Calculated properties

When neutral antisite phosphorus on the gallium sublattice (P_{Ga}) (next to 2 P and 2 Sb) in ordered GaP0.625Sb0.375 [R3] (32 atoms/cell) is calculated with optPBE-vdW, the calculated energy gap between occupied and unoccupied states is 0.000 eV.